Simulation summary

clean Ru(0001) surface, band of the skeletal bend at C bonded to two C and O (mixed with the Cu-O stretch of O bonded to C and Cu; the 3rd highest in wavenumber of 4 such; one mode per cell) at the reacting site after the step Cu(acac)2 → Cu(acac)* + acac*, lateral cell size 1.0 nm²; r²SCAN+rVV10 (remark: not checked against measurements; the product may have lower forms); integrated IR absorption intensity per cell, polarised along the surface normal 0.6 km/mol